rev-vdW-DF2//r²SCAN+rVV10 run on (110) surface of ZnF2, ligand transfer F* + SOCl2 → Cl* + SOFCl, which hands Cl to a top Zn atom (originally bonded to 5 F), 1.65 nm² supercell (remark: r2SCAN+rVV10 missed its lab check on barriers; a lower path may exist; a more strongly bound state lies off this path) finished: maximum energy climb along the path through desorption, from any state to a later one = 0.82 eV
rev-vdW-DF2//r²SCAN+rVV10 run on hydroxylated (101) surface of α-cristobalite SiO2, 4.9 OH nm⁻², all single silanols, reaction O-MoCl4* + MeOH → O-MoCl3(OMe)* + HCl (co-reactant's ligand exchange; following O-H* + MoCl5 → O-MoCl4* + HCl; the grafted Mo is bonded to one O of the surface), 1.63 nm² supercell (remark: r2SCAN+rVV10 missed its lab check on barriers; the path ends above the lowest product, and the step's own rise may be far lower; the saddle may be that of another motion) finished: overall barrier height, largest energy difference between any state and a later, higher one, counting desorption = 1.16 eV
r²SCAN+rVV10 on rescaled rev-vdW-DF2 geometries run on F out-diffusion at the Ru/Si-terminated (110) face of RuSi with the CsCl structure, 1.4 F nm⁻², initial state: lowest-energy site 2.15–4.3 Å deep, final state: lowest-energy site ≤ 2.15 Å deep (remark: not checked against measurements; the shallow and deep sites lie at nearly one depth) finished: overall energy barrier without zero-point correction = 0.12 eV
rev-vdW-DF2 run on outward N diffusion at stepped Rh(211), absorbed N (up to 2.15 Å deep) to adsorbed, each in its lowest-energy site, 1.4 atoms/nm² (remark: this method missed its lab check) finished: overall energy barrier without zero-point correction = 0.20 eV, change in the energy barrier on including zero-point energy = -0.03 eV, rate prefactor ν at 300 °C = 7.9e+12 s⁻¹